DFT results

With GGA-PBEsol, we obtain for AgCoCu2 in No. 47 a magnetic moment of 0.40 μB per atom.

With GGA-PBE, we obtain for NdGaO3 in Pm-3m (remark: doubtful) a magnetic moment of 0.60 μB per atom.